formula  symmetry  case  theory  remark  result
GaAlSb2  P3m1  -  PET-OMAD-S (machine-learned potential)  -  C44 22.60 GPa
MgNi6Si6  P6/mmm  -  GGA-PBE  -  lattice parameter a 4.894 angstrom; c lattice constant 7.660 angstrom
Hf2GeSiO8  Pm, #6  -  GGA-PBEsol  -  average of the 6 shortest interatomic distances from the Ge site 1.927 angstrom
1T-TaS2  -  +1% uniaxial deformation along [1-100]  r2SCAN+rVV10  -  N(E) within ~0.2 eV of E_F 0.505 states/eV per atom; mean carrier speed at the Fermi energy 5.329 10⁵ m/s; strain energy 0.944 meV/atom; applied uniaxial stress (σ > 0 for tension) 1.501 GPa
Pt3Ga  Pm-3m, #221  at the lattice parameters of Fe3Ga  GGA-PBEsol  -  N(E) within ~0.2 eV of E_F 0.412 states/eV per atom; mean carrier speed at the Fermi energy 4.851 10⁵ m/s
MnFe3  Pmm2  -1.6% biaxial strain in the (010) plane  PET-OMat-S (machine-learned potential)  -  V/N 10.0 Å^3/atom
β-GaAlO3  C2/m, #12  -  GGA-PBE  -  directional harmonic mean hole mass ⟨1/m_h*⟩⁻¹ 4.275 mₑ
Ge3Si3N8  C2, #5  -  MS2  doubtful: it includes the strain energy of another functional's geometry  ΔE_f -0.54 eV per atom
TiTaAl2  Amm2, #38  biaxial ε_∥ = +2%, (010) plane  GGA-PBEsol  -  distance from Al to its farthest first-shell neighbor 2.915 angstrom; relative change in the (010) interplanar spacing -0.902 %
Cu2OF2  C2/m, #12  -  rev-vdW-DF2  -  mass density 5.128 g/cc; average nearest-neighbour interatomic distance 1.895 angstrom; lattice parameter a 5.694 angstrom; c lattice constant 5.402 angstrom; lattice angle β of the conventional cell 115.3 °; avg. 1NN shell distance (Cu site) 1.928 angstrom
SnGeSTe  R3m, #160  -  r²SCAN  -  V/N 27.0 Å^3/atom
BiSbSe2Te  -  nanosheet, both in-plane lattice constants changed by +1%  GGA-PBE  -  softest optical mode frequency at q = 0 (negative if unstable) 42.94 cm^-1
LiAgF2  C2/m, #12  -  SevenNet-0 (machine-learned potential)  -  energy per atom referenced to the Cm structure -36.70 meV/atom
ScGaP2O8  P-4, #81  biaxial ε_∥ = -1%, (001) plane  GGA-PBEsol  -  electron band mass 0.70 mₑ
Ca2MnVO6  P4/mmm  -  GGA-PBEsol  -  N(E) within ~0.2 eV of E_F 0.219 states/eV per atom; spin polarization around the Fermi energy -31.94 %; G_H 108.3 GPa; E_VRH 271.1 GPa; largest atomic spin magnetic moment 2.321 Bohr magnetons
W4S3Se5  P3m1, #156  +1.5% uniaxial deformation along [0001]  MACE-MPA-0+D3(BJ) (machine-learned potential)  -  strain energy 1.016 meV/atom; applied uniaxial stress (σ > 0 for tension) 1.064 GPa
GaAlN2  P3m1, #156  -  r²SCAN  without LO-TO splitting  highest-frequency Γ mode without LO–TO splitting 720 cm^-1
GeSi4C5  P3m1, #156  -  GFN1-xTB (tight binding)  -  V/N 11.5 Å^3/atom
Hf2ZrC3  Cmcm, #63  -  GGA-PBE  -  lattice parameter a 4.672 angstrom; unit-cell parameter b 14.02 angstrom; c lattice constant 4.673 angstrom; mass density 10.51 g/cc; average nearest-neighbour interatomic distance 2.330 angstrom; smallest first-neighbour distance of carbon 2.327 angstrom
SnZnO2  P4/nmm, #129  -  PBE+D3(BJ)  -  V/N 14.8 Å^3/atom
LiGe  Immm  -  LDA+SOC  -  N(E) within ~0.2 eV of E_F 0.171 states/eV per atom; mean carrier speed at the Fermi energy 6.222 10⁵ m/s
NiPtGeSi  Pmn21  -  GGA-PBEsol  -  lattice parameter a 3.555 angstrom; unit-cell parameter b 5.422 angstrom; c lattice constant 5.856 angstrom; mass density 10.43 g/cc; average nearest-neighbour interatomic distance 2.366 angstrom
WNbP2Br2  P-6m2, #187  biaxial ε_∥ = -0.8%, (0001) plane  rev-vdW-DF2  -  N(E) within ~0.2 eV of E_F 0.719 states/eV per atom; strain energy 1.371 meV/atom; average in-plane stress (tensile positive) -1.316 GPa
W4Mo  C2/m, #12  +2.4% biaxial strain in (100), no Poisson relaxation  EAM (force field)  -  strain energy 37.24 meV/atom; average in-plane stress (tensile positive) 14.79 GPa